Calculated properties

We ran PBEsol on Ga2O3 (space group C2/m) (β-gallia-type structure, axes b < c < a, β = 104°, in biaxial tension in (010), equal strains in the plane, free along its normal) and found that its true stress averaged over the two in-plane directions at ε_biax = 0.8% is 2.68 GPa, its true stress averaged over the two in-plane directions at ε_biax = 2% is 6.55 GPa, its true stress averaged over the two in-plane directions at ε_biax = 4% is 12.4 GPa and its true stress averaged over the two in-plane directions at ε_biax = 6% is 17.2 GPa.
We ran PBEsol on cubic nickel monoaluminide (space group Pm-3m, no. 221) (in biaxial tension in (110), equal strains in the plane, free along its normal) and found that its true stress averaged over the two in-plane directions at ε_biax = 12% is 19.3 GPa, its true stress averaged over the two in-plane directions at ε_biax = 13% is 19.0 GPa and its true stress averaged over the two in-plane directions at ε_biax = 14% is 18.2 GPa.
We ran PBEsol on TaN (space group P-6m2) (WC-type structure, in biaxial tension in (10-10), equal strains in the plane, free along its normal) and found that its true stress averaged over the two in-plane directions at ε_biax = 0.8% is 6.33 GPa, its true stress averaged over the two in-plane directions at ε_biax = 2% is 15.1 GPa, its true stress averaged over the two in-plane directions at ε_biax = 4% is 28.0 GPa, its true stress averaged over the two in-plane directions at ε_biax = 6% is 38.3 GPa, its true stress averaged over the two in-plane directions at ε_biax = 8% is 46.4 GPa and its true stress averaged over the two in-plane directions at ε_biax = 10% is 52.4 GPa.
When hexagonal gallium mononitride (space group P6_3mc, no. 186) (wurtzite structure, in biaxial tension in (11-20), equal strains in the plane, free along its normal) is calculated with RPBE, the true stress averaged over the two in-plane directions at ε_biax = 12% is 26.3 GPa.
When NiSi (space group Pnma) (MnP-type structure, axes b < a < c, in biaxial tension in (100), equal strains in the plane, free along its normal) is calculated with PBEsol (remark: not well converged with the k-mesh, so an early peak may not be real), the true stress averaged over the two in-plane directions at ε_biax = 0.8% is 2.28 GPa, the true stress averaged over the two in-plane directions at ε_biax = 2% is 5.06 GPa, the true stress averaged over the two in-plane directions at ε_biax = 4% is 9.43 GPa, the true stress averaged over the two in-plane directions at ε_biax = 5% is 11.4 GPa, the true stress averaged over the two in-plane directions at ε_biax = 6% is 12.7 GPa and the true stress averaged over the two in-plane directions at ε_biax = 6.8% is 13.2 GPa.
We ran r2SCAN on CoSi2 (space group Fm-3m) (fluorite-type structure, in biaxial tension in (111), equal strains in the plane, free along its normal) (remark: past the first instability in r2SCAN) and found that its true stress averaged over the two in-plane directions at ε_biax = 18% is 33.3 GPa, its true stress averaged over the two in-plane directions at ε_biax = 20% is 33.3 GPa, its true stress averaged over the two in-plane directions at ε_biax = 22% is 32.9 GPa and its true stress averaged over the two in-plane directions at ε_biax = 24% is 32.3 GPa.
We ran r2SCAN on hexagonal elemental ruthenium (space group P6_3/mmc, no. 194) (in biaxial tension in (0001), equal strains in the plane, free along its normal) and found that its true stress averaged over the two in-plane directions at ε_biax = 0.8% is 5.32 GPa, its true stress averaged over the two in-plane directions at ε_biax = 2% is 12.4 GPa, its true stress averaged over the two in-plane directions at ε_biax = 4% is 21.9 GPa, its true stress averaged over the two in-plane directions at ε_biax = 6% is 28.8 GPa, its true stress averaged over the two in-plane directions at ε_biax = 8% is 33.2 GPa and its true stress averaged over the two in-plane directions at ε_biax = 10% is 35.7 GPa.
When cubic elemental silicon (space group Fd-3m, no. 227) (in biaxial tension in (111), equal strains in the plane, free along its normal) is calculated with PBEsol, the true stress averaged over the two in-plane directions at ε_biax = 0.8% is 1.68 GPa, the true stress averaged over the two in-plane directions at ε_biax = 2% is 4.05 GPa, the true stress averaged over the two in-plane directions at ε_biax = 4% is 7.54 GPa, the true stress averaged over the two in-plane directions at ε_biax = 6% is 10.5 GPa, the true stress averaged over the two in-plane directions at ε_biax = 8% is 12.8 GPa and the true stress averaged over the two in-plane directions at ε_biax = 10% is 14.6 GPa.
We ran r2SCAN on TiN (space group Fm-3m) (in biaxial tension in (100), equal strains in the plane, free along its normal) (remark: past the first instability in r2SCAN) and found that its true stress averaged over the two in-plane directions at ε_biax = 18% is 40.1 GPa and its true stress averaged over the two in-plane directions at ε_biax = 20% is 39.3 GPa.
When trigonal silicon(IV) oxide (space group P3_121, no. 152) (α-quartz structure, in biaxial tension in (11-20), equal strains in the plane, free along its normal) is calculated with r2SCAN (remark: past the first instability in r2SCAN), the true stress averaged over the two in-plane directions at ε_biax = 26% is 43.4 GPa and the true stress averaged over the two in-plane directions at ε_biax = 26.5% is 43.5 GPa.
We ran r2SCAN on cubic indium monophosphide (space group F-43m, no. 216) (in biaxial tension in (110), equal strains in the plane, free along its normal) and found that its true stress averaged over the two in-plane directions at ε_biax = 12% is 10.9 GPa, its true stress averaged over the two in-plane directions at ε_biax = 14% is 11.5 GPa, its true stress averaged over the two in-plane directions at ε_biax = 16% is 11.8 GPa, its true stress averaged over the two in-plane directions at ε_biax = 18% is 11.8 GPa and its true stress averaged over the two in-plane directions at ε_biax = 20% is 11.6 GPa.
When cubic iridium (space group Fm-3m, no. 225) (in biaxial tension in (111), equal strains in the plane, free along its normal) is calculated with r2SCAN, the true stress averaged over the two in-plane directions at ε_biax = 0.8% is 6.41 GPa, the true stress averaged over the two in-plane directions at ε_biax = 2% is 14.8 GPa, the true stress averaged over the two in-plane directions at ε_biax = 4% is 26.0 GPa and the true stress averaged over the two in-plane directions at ε_biax = 6% is 34.2 GPa.